monoclinic Fr2Au6Se3S (Cm) by HSE06 (remark: doubtful: it includes the strain energy of another functional's geometry) => mixing energy relative to FrAu3Se2 and FrAu3S2 in the P-3m1 structure 0.765 meV/atom